{"compound": "hexagonal La6RuSn2", "space_group": "P-62m, no. 189", "method": "DFT-r2SCAN", "density of states at the Fermi energy [per eV per atom]": 1.11}
{"compound": "filled skutterudite As12Os4Pr", "method": "DFT-r2SCAN", "wavelength of the reflectance dip [nm]": 530, "reflectance at the dip [%]": 43}
{"compound": "rhombohedral C2HgNa2O6", "space_group": "R-3, no. 148", "method": "DFT-r2SCAN", "mean atoms-in-molecules (AIM) basin volume for Na [Å^3]": 8.2, "mean atoms-in-molecules (AIM) basin volume for Hg [Å^3]": 18.5, "mean atoms-in-molecules (AIM) basin volume for C [Å^3]": 3.2, "mean atoms-in-molecules (AIM) basin volume for O [Å^3]": 14.8}
{"compound": "orthorhombic CeCl4Rb", "space_group": "Pnma, no. 62", "method": "r²SCAN+U", "mean atoms-in-molecules (AIM) basin volume for Rb [Å^3]": 27.3, "mean atoms-in-molecules (AIM) basin volume for Ce [Å^3]": 19.4, "mean atoms-in-molecules (AIM) basin volume for Cl [Å^3]": 29.6}